Compound	System	Method	Remark	Soft-mode wavenumber along a [1/cm]	Soft-mode wavenumber along b [1/cm]	Soft-mode frequency along the c axis [1/cm]	Δε_soft/ε_ion along a	Soft-mode fraction of the ionic dielectric constant along b	Proportion of the ionic dielectric response along c arising from the soft phonon
Ruddlesden-Popper Ca3Zr2O7	stress-free, space group Cmc21, the ideal Ruddlesden-Popper cell's axes a ≤ b	LDA	the same calculation in r2SCAN+rVV10 missed its lab check	193	193	94	0.11	0.11	0.20
SrTiO3 (perovskite, 8 f.u. cell, 6 Zr in place of Ti)	one quasirandom arrangement, vanishing stress tensor, sp. gr. P21, pseudocubic directions labeled so that a ≤ b ≤ c	r²SCAN+rVV10	this method missed its lab check; the cell is polar, so this may be a frozen ferroelectric's response; omits the quantum motion that keeps real SrTiO3 non-polar	103	187	259	0.25	0.29	0.11
perovskite SrZrO3	(110) film at +2% biaxial strain, space group Pnma, pseudocubic axes a ≤ b	r²SCAN+rVV10	this method missed its lab check; r2SCAN+rVV10 missed a lab check of how strain shifts anatase's soft mode	137	137	112	0.11	0.11	0.41
anatase TiO2 with 1 Ti replaced by Mg plus 1 Mg interstitial per 8 f.u.	space group P1, fully optimized lattice, most stable atomic arrangement found, axes referred to ideal anatase with a ≤ b	PBEsol	the same calculation in r2SCAN+rVV10 missed its lab check; the cell is polar, so this may be a frozen ferroelectric's response	138	187	361	0.11	0.35	0.09
(Mg, Ta) co-doped rutile TiO2 with 4 Mg and 8 Ta on Ti sites in 12 formula units	lowest-energy config. found, stress = 0, SG P42/mnm, ideal rutile axes a ≤ b	PBEsol	the same calculation in r2SCAN+rVV10 missed its lab check; undoped rutile TiO2 comes out much too soft	213	213	284	0.74	0.74	0.93
perovskite modification of SrSnO3	film orientation: (001), biaxial strain: -3%, SG: I4/mcm, axes: pseudocubic, a ≤ b	PBEsol	the same calculation in r2SCAN+rVV10 missed its lab check; its symmetry isn't settled; r2SCAN+rVV10 missed a lab check of how strain shifts anatase's soft mode	135	135	248	0.45	0.45	0.86
perovskite BaTiO3 with 1 Mg for Ba in 8 formula units	stress-free, space group P4mm, pseudocubic axes a ≤ b ≤ c	PBEsol	the same calculation in r2SCAN+rVV10 missed its lab check; the cell is polar, so this may be a frozen ferroelectric's response	85	85	153	0.33	0.33	0.21
anatase TiO2 with 4 interstitial H and 1 Ti vacancy in 8 formula units	lowest arrangement found, stress-free, space group P1, the ideal anatase cell's axes a ≤ b	LDA	the same calculation in r2SCAN+rVV10 missed its lab check	271	155	367	0.13	0.16	0.13
rutile TiO2	(101) film strained 50% of the way to the lattice of WO2, space group P1, the ideal rutile cell's axes	LDA	the same calculation in r2SCAN+rVV10 missed its lab check; r2SCAN+rVV10 missed a lab check of how strain shifts anatase's soft mode; undoped rutile TiO2 comes out much too soft	82	82	82	0.24	0.12	0.38
anatase TiO2 co-doped with 1 La and 1 Ta on Ti sites per 16 formula units	space group C2, fully optimized lattice, most stable atomic arrangement found, axes referred to ideal anatase with a ≤ b	PBEsol	the same calculation in r2SCAN+rVV10 missed its lab check; the cell is polar, so this may be a frozen ferroelectric's response	242	242	313	0.14	0.14	0.11
La-doped rutile TiO2 with 2 La replacing Ti and 1 O vacancy per 8 formula units	0% biaxially strained (110) film, most favorable arrangement found, P1 structure, a ≤ b in the ideal rutile setting	PBEsol	the same calculation in r2SCAN+rVV10 missed its lab check; the rutile cell is partly reconstructed; for one orientation of the dopants; r2SCAN+rVV10 missed a lab check of how strain shifts anatase's soft mode; undoped rutile TiO2 comes out much too soft	180	226	119	0.12	0.12	0.11
perovskite SrTiO3/CaHfO3 (111) superlattice	1 and 1 cation planes in turn, stress-free, space group Pc, pseudocubic axes a ≤ b ≤ c	PBEsol	the same calculation in r2SCAN+rVV10 missed its lab check; the cell is polar, so this may be a frozen ferroelectric's response; omits the quantum motion that keeps real SrTiO3 non-polar	138	181	181	0.30	0.27	0.27
CaTiO3 (perovskite, 8 f.u. cell, 4 Sn in place of Ti)	one quasirandom arrangement, vanishing stress tensor, sp. gr. P1, pseudocubic directions labeled so that a ≤ b ≤ c	LDA	the same calculation in r2SCAN+rVV10 missed its lab check; the cell is polar, so this may be a frozen ferroelectric's response	112	145	134	0.46	0.10	0.19
perovskite SrTiO3/SrHfO3 (001) superlattice	1 and 1 cation planes in turn, stress-free, space group Pc, pseudocubic axes a ≤ b	LDA	the same calculation in r2SCAN+rVV10 missed its lab check; the cell is polar, so this may be a frozen ferroelectric's response; its symmetry isn't settled; omits the quantum motion that keeps real SrTiO3 non-polar	-12	-12	189	0.36	0.36	0.55
anatase TiO2 co-doped with 2 Ga and 1 W on Ti sites per 8 formula units	most stable configuration found, fully relaxed cell, Cm symmetry, parent anatase axes a ≤ b	LDA	the same calculation in r2SCAN+rVV10 missed its lab check	263	155	322	0.44	0.16	0.21
8-formula-unit perovskite CaTiO3 cell containing 1 Al and 1 Ta in place of Ti atoms	lowest-energy configuration found, zero stress, space group P-1, pseudocubic axes with a ≤ b ≤ c	PBEsol	the same calculation in r2SCAN+rVV10 missed its lab check	61	61	50	0.28	0.69	0.75
Al-doped rutile TiO2 with 2 Al replacing Ti and 1 O vacancy per 16 formula units	min-energy config. found, (101) film, 50% of full strain to MoO2 lattice, SG P1, ideal rutile axes	LDA	the same calculation in r2SCAN+rVV10 missed its lab check; the rutile cell can't hold a distortion that may lower it; for one orientation of the dopants; the cell is polar, so this may be a frozen ferroelectric's response; r2SCAN+rVV10 missed a lab check of how strain shifts anatase's soft mode; undoped rutile TiO2 comes out much too soft	77	77	77	0.28	0.38	0.31
BaTiO3 (perovskite, 8 f.u. cell, 6 Sn in place of Ti)	single SQS cell, stress σ = 0, SG P4mm, pseudocubic setting with a ≤ b ≤ c	r²SCAN+rVV10	this method missed its lab check	224	224	135	0.40	0.40	0.13
rutile TiO2	(101) film coherently strained to MoO2, space group P1, axes of the ideal rutile cell	r²SCAN+rVV10	this method missed its lab check; r2SCAN+rVV10 missed a lab check of how strain shifts anatase's soft mode; undoped rutile TiO2 comes out much too soft	109	97	109	0.62	0.19	0.23
SrTiO3 (perovskite, 4 f.u. cell, 1 Ge in place of Ti)	fully relaxed, P4/m, pseudocubic setting, a ≤ b ≤ c	LDA	the same calculation in r2SCAN+rVV10 missed its lab check; omits the quantum motion that keeps real SrTiO3 non-polar	104	104	139	0.47	0.47	0.66
rutile TiO2 with 1 Zr for Ti in 8 formula units	stress-free, space group C2/m, the ideal rutile cell's axes a ≤ b	LDA	the same calculation in r2SCAN+rVV10 missed its lab check; undoped rutile TiO2 comes out much too soft	55	55	88	0.33	0.33	0.50
rock-salt MgO with 2 Be for Mg in 16 formula units	one quasi-random cell, (111) film at -1% biaxial strain, space group P1, pseudocubic axes a ≤ b ≤ c	PBEsol	the same calculation in r2SCAN+rVV10 missed its lab check; r2SCAN+rVV10 missed a lab check of how strain shifts anatase's soft mode	455	454	381	0.18	0.21	0.16
perovskite BaZrO3	(001) film at +3% biaxial strain, space group Ima2, pseudocubic axes a ≤ b	r²SCAN+rVV10	this method missed its lab check; functionals disagree on how polar it is; the cell is polar, so this may be a frozen ferroelectric's response; its symmetry isn't settled; r2SCAN+rVV10 missed a lab check of how strain shifts anatase's soft mode	31	31	103	0.72	0.72	0.46
perovskite BaTiO3 with 1 Ga for Ti and 1 F for O in 8 formula units	lowest arrangement found, stress-free, space group Cm, pseudocubic axes a ≤ b ≤ c	PBEsol	the same calculation in r2SCAN+rVV10 missed its lab check; the cell is polar, so this may be a frozen ferroelectric's response	94	94	153	0.11	0.11	0.26
anatase TiO2 co-doped with 1 La and 1 Ta on Ti sites per 8 formula units	space group P1, fully optimized lattice, most stable atomic arrangement found, axes referred to ideal anatase with a ≤ b	LDA	the same calculation in r2SCAN+rVV10 missed its lab check; the cell is polar, so this may be a frozen ferroelectric's response	241	74	357	0.26	0.51	0.28
anatase modification of TiO2	(001) film clamped to the lattice of CaRuO3, space group I41/amd, the ideal anatase cell's axes a ≤ b	LDA	the same calculation in r2SCAN+rVV10 missed its lab check; r2SCAN+rVV10 missed a lab check of how strain shifts anatase's soft mode	226	226	352	0.83	0.83	1
rutile TiO2 with 1 Ba for Ti and 2 Ta for Ti in 16 formula units	lowest arrangement found, stress-free, space group P1, the ideal rutile cell's axes a ≤ b	PBEsol	the same calculation in r2SCAN+rVV10 missed its lab check; the rutile cell is partly reconstructed; the rutile cell can't hold a distortion that may lower it; the cell is polar, so this may be a frozen ferroelectric's response; undoped rutile TiO2 comes out much too soft	71	42	60	0.16	0.11	0.27
Al-doped anatase TiO2 with 2 Al substituting for Ti and 1 oxygen vacancy per 16 formula units	lowest-energy configuration in the search, zero-stress geometry, symmetry P2/m, a ≤ b along the parent anatase axes	PBEsol	the same calculation in r2SCAN+rVV10 missed its lab check	198	144	311	0.12	0.12	0.17
perovskite SrTiO3 with 4 Ca for Sr in 8 formula units	one quasi-random cell, (111) film at 0% biaxial strain, space group P1, pseudocubic axes a ≤ b ≤ c	PBEsol	the same calculation in r2SCAN+rVV10 missed its lab check; the perovskite cell's tilts and polarity may come from its cation order; the cell is polar, so this may be a frozen ferroelectric's response; r2SCAN+rVV10 missed a lab check of how strain shifts anatase's soft mode; omits the quantum motion that keeps real SrTiO3 non-polar	93	38	57	0.12	0.67	0.14
BaO in the rock-salt structure	stress-free, space group Fm-3m, pseudocubic axes a ≤ b ≤ c	LDA	the same calculation in r2SCAN+rVV10 missed its lab check; the soft mode is very sensitive to the pseudopotentials	86	86	86	1	1	1
(100)-oriented TiO2/HfO2 superlattice in the rutile structure	alternating 3 and 1 cation layers, zero stress, space group P2, axes of the ideal rutile cell	PBEsol	the same calculation in r2SCAN+rVV10 missed its lab check; the cell is polar, so this may be a frozen ferroelectric's response; undoped rutile TiO2 comes out much too soft	161	161	188	0.35	0.30	0.15
Sr-doped rutile TiO2 with 1 Sr replacing Ti and 1 O vacancy per 8 formula units	lowest in energy of the arrangements tried, relaxed to σ_ij = 0, Cm space group, indexed on the ideal rutile cell with a ≤ b	r²SCAN+rVV10	this method missed its lab check; undoped rutile TiO2 comes out much too soft	31	31	214	0.12	0.12	0.16